DFT results

[PBEsol on r²SCAN+rVV10 geometries] substrate-free ZrO2 film 8 cation layers thick, cut parallel to the (100) plane of the tetragonal P42/nmc crystal, indexed on a 3.6 × 3.6 × 5.2 Å cell, at -3% biaxial strain, bare (remark: not checked against measurements): relative energy of the identically strained bulk counterpart (unstrained monoclinic P21/c bulk taken as zero) = 122.8 meV per cation
[HSE06 on r²SCAN+rVV10 geometries] free-standing (101) slab of polar orthorhombic (Pca21) Hf0.5Zr0.5O2 with 8 cation layers, polar axis c, Hf and Zr in alternate planes, at +3% biaxial strain, bare (remark: not checked against measurements): relative energy of the identically strained bulk counterpart (unstrained monoclinic P21/c bulk taken as zero) = 127.5 meV per cation
[LDA on r²SCAN+rVV10 geometries] substrate-free HfO2 film 6 cation layers thick, cut parallel to the (110) plane of the tetragonal P42/nmc crystal, indexed on a 3.6 × 3.6 × 5.2 Å cell, at +3% biaxial strain, bare, held to its symmetry (remark: not checked against measurements): relative energy of the identically strained bulk counterpart (unstrained monoclinic P21/c bulk taken as zero) = 238.9 meV per cation